Within HSE06+rVV10 on r2SCAN+rVV10 geometries, single Mn atom on freestanding InSe monolayer with one Se vacancy in the top Se layer (remark: the same calculation in r2SCAN+rVV10 missed its lab check) is found to have a ΔETS for atom permeation, referenced to the gas-phase atom of -1.09 eV and a transition-state energy of through-layer migration, adatom on the pristine layer as reference of -0.63 eV.

Within rev-vdW-DF2 on r2SCAN+rVV10 geometries, single Nb atom on freestanding 1T-PtSe₂ monolayer with two Se vacancies at nearest sites on opposite faces (remark: the same calculation in r2SCAN+rVV10 missed its lab check; may not be converged) is found to have a ΔETS for atom permeation, referenced to the gas-phase atom of -6.26 eV.

Within rev-vdW-DF2 on r2SCAN+rVV10 geometries, one Cl atom on suspended single-layer 1H-MoS₂ with one upper-face S replaced by O (remark: r2SCAN+rVV10 missed the one such barrier measured; bonds of the sheet break open; new bonds form within the sheet; partly strain, at r2SCAN+rVV10's lattice constant) is found to have an energy at the permeation saddle point (free-atom limit taken as zero) of 5.96 eV, an ETS for penetration relative to ½ Cl₂ of 7.37 eV and a relative energy of the penetration transition state, pristine-sheet adatom reference of 6.95 eV.

one Se atom on suspended 1H-WS₂ monolayer with a closest-spaced top–bottom pair of S vacancies was studied in r2SCAN+rVV10 (remark: r2SCAN+rVV10 missed the one such barrier measured; bonds of the sheet break open), where its energy at the permeation saddle point (free-atom limit taken as zero) equals -0.73 eV and its relative energy of the penetration transition state, pristine-sheet adatom reference equals 0.62 eV.

lone Nb atom on a free-standing 1H-MoS₂ sheet, one layer thick, with Re substituting for one Mo was studied in r2SCAN+rVV10 (remark: this method missed its lab check), where its ΔETS for atom permeation, referenced to the gas-phase atom equals -1.84 eV, its energy of the penetration transition state referenced to bulk Nb equals 4.92 eV and its transition-state energy of through-layer migration, adatom on the pristine layer as reference equals 0.82 eV.

one F atom on free-standing graphene with a divacancy whose 4 rim atoms are replaced by O was studied in HSE06-D3(BJ) on r2SCAN+rVV10 geometries (remark: r2SCAN+rVV10 missed the one such barrier measured; partly strain, at r2SCAN+rVV10's lattice constant), where its energy at the permeation saddle point (free-atom limit taken as zero) equals 1.88 eV, its ETS for penetration relative to ½ F₂ equals 2.63 eV and its relative energy of the penetration transition state, pristine-sheet adatom reference equals 3.12 eV.

Within rev-vdW-DF2 on r2SCAN+rVV10 geometries, one scandium atom on free-standing monolayer 1H-MoTe₂ with oxygen in place of one tellurium of the upper face (remark: the same calculation in r2SCAN+rVV10 missed its lab check; the highest hop lies on one face, not in the crossing) is found to have a ΔETS for atom permeation, referenced to the gas-phase atom of -1.39 eV and a transition-state energy of through-layer migration, adatom on the pristine layer as reference of 0.33 eV.

one oxygen atom on free-standing monolayer hexagonal BN with a 21.8° tilt boundary made of pentagons and heptagons, with B–B bonds (the relaxed defect's faces differ, one named the top side) was studied in RPBE-D3(0) on r2SCAN+rVV10 geometries (remark: r2SCAN+rVV10 missed the one such barrier measured; bonds of the sheet break open; partly strain, at r2SCAN+rVV10's lattice constant), where its energy at the permeation saddle point (free-atom limit taken as zero) equals -4.46 eV, its ETS for penetration relative to ½ O₂ equals -1.57 eV and its relative energy of the penetration transition state, pristine-sheet adatom reference equals -2.85 eV.

Within r2SCAN+rVV10, one P atom on free-standing monolayer 1H-MoS2 with two S vacancies, one in each face and as close as they can be (remark: r2SCAN+rVV10 missed the one such barrier measured; bonds of the sheet break open) is found to have an energy at the permeation saddle point (free-atom limit taken as zero) of -2.48 eV and a relative energy of the penetration transition state, pristine-sheet adatom reference of -1.69 eV.

Within rev-vdW-DF2 on r2SCAN+rVV10 geometries, one Hf atom on free-standing graphene with a six-atom hole (one ring) whose 6 rim atoms each carry one F (remark: the same calculation in r2SCAN+rVV10 missed its lab check) is found to have a ΔETS for atom permeation, referenced to the gas-phase atom of -1.76 eV and a transition-state energy of through-layer migration, adatom on the pristine layer as reference of -0.14 eV.

one Br guest atom on a free-standing graphene sheet with a one-ring, six-atom pore whose 6 pore-edge carbons each hold one H was studied in rev-vdW-DF2 on r2SCAN+rVV10 geometries (remark: r2SCAN+rVV10 missed the one such barrier measured; partly strain, at r2SCAN+rVV10's lattice constant), where its energy at the permeation saddle point (free-atom limit taken as zero) equals 0.87 eV, its ETS for penetration relative to ½ Br₂ equals 2.10 eV and its relative energy of the penetration transition state, pristine-sheet adatom reference equals 1.73 eV.

Within RPBE on r2SCAN+rVV10 geometries, one Y atom on free-standing monolayer 1T-PtS2 with two S vacancies, one in each face and as close as they can be (remark: the same calculation in r2SCAN+rVV10 missed its lab check; the empty opening is metastable) is found to have a ΔETS for atom permeation, referenced to the gas-phase atom of -4.86 eV and a transition-state energy of through-layer migration, adatom on the pristine layer as reference of -1.09 eV.

one Sc atom on free-standing monolayer 1T-HfSe2 with one Se vacancy in the upper face was studied in RPBE on r2SCAN+rVV10 geometries (remark: the same calculation in r2SCAN+rVV10 missed its lab check; may not be converged), where its ΔETS for atom permeation, referenced to the gas-phase atom equals -1.63 eV and its transition-state energy of through-layer migration, adatom on the pristine layer as reference equals 1.96 eV.

one N atom on free-standing graphene with a divacancy was studied in r2SCAN+rVV10 (remark: not checked against measurements; roughly relaxed, and needn't be a minimum or a saddle), where its constrained energy at the widest channel's bottleneck relative to the free atom equals -5.41 eV.

one S atom on free-standing monolayer 1H-WS2 with one S vacancy in the upper face was studied in r2SCAN+rVV10 (remark: r2SCAN+rVV10 missed the one such barrier measured; bonds of the sheet break open; the guest pulls one of the sheet's atoms from its place; changing places with one of the sheet's atoms may be far easier), where its energy at the permeation saddle point (free-atom limit taken as zero) equals 1.21 eV and its relative energy of the penetration transition state, pristine-sheet adatom reference equals 3.05 eV.

Within rev-vdW-DF2 on r2SCAN+rVV10 geometries, single Hf atom on freestanding 1T-HfS₂ monolayer with two S vacancies at nearest sites on opposite faces (remark: the same calculation in r2SCAN+rVV10 missed its lab check) is found to have a ΔETS for atom permeation, referenced to the gas-phase atom of -3.73 eV and a transition-state energy of through-layer migration, adatom on the pristine layer as reference of 1.18 eV.

Within rev-vdW-DF2 on r2SCAN+rVV10 geometries, one Br atom on free-standing pristine monolayer 1H-WSe2 (remark: r2SCAN+rVV10 missed the one such barrier measured; bonds of the sheet break open; new bonds form within the sheet; partly strain, at r2SCAN+rVV10's lattice constant) is found to have an energy at the permeation saddle point (free-atom limit taken as zero) of 6.56 eV and an ETS for penetration relative to ½ Br₂ of 7.79 eV.

one Ca atom on suspended single-layer 1H-WSe₂ with two adjacent Se2 double vacancies, each an empty column was studied in RPBE on r2SCAN+rVV10 geometries (remark: the same calculation in r2SCAN+rVV10 missed its lab check; an electronic state is unsure; the highest hop lies on one face, not in the crossing), where its ΔETS for atom permeation, referenced to the gas-phase atom equals -0.73 eV and its transition-state energy of through-layer migration, adatom on the pristine layer as reference equals -0.67 eV.

Within HSE06+rVV10 on r2SCAN+rVV10 geometries, single Re atom on freestanding 1T-PtS₂ monolayer with two S vacancies at nearest sites on opposite faces (remark: the same calculation in r2SCAN+rVV10 missed its lab check; may not be converged; the empty opening is metastable) is found to have a ΔETS for atom permeation, referenced to the gas-phase atom of -4.30 eV.

Within RPBE-D3(0) on r2SCAN+rVV10 geometries, C/1H-MoS₂ (one C atom, pristine free-standing monolayer) (remark: r2SCAN+rVV10 missed the one such barrier measured; bonds of the sheet break open; partly strain, at r2SCAN+rVV10's lattice constant) is found to have an energy at the permeation saddle point (free-atom limit taken as zero) of -1.66 eV.